Simulation summary

Q: What does LDA on r2SCAN+rVV10 geometries give for a free-standing (101) film of 6 cation layers cut from tetragonal (P42/nmc) ZrO2 (indexed on a 3.6 × 3.6 × 5.2 Å cell, bare, doped with 1 Ge for Zr per 45 Å² cell, dopants in the outermost cation layer) (remark: not checked against measurements)?
A: The solution energy (rutile GeO2 consumed, monoclinic ZrO2 formed) is 0.298 eV per Ge and the change in the vacuum level difference across the slab relative to the undoped slab (surface closer to the dopants minus surface farther away) is 0.00 eV.